| formula | space group | case | functional | result |
|---|---|---|---|---|
| P1 Pb1 S3 | - | 2D sheet, in-plane strain: +2%, biaxial | DFT-PBEsol | EA 4.58 eV |
| YSc2InN4 | R3m | - | DFT-PBE | formation energy from the elements -1.27 eV/atom |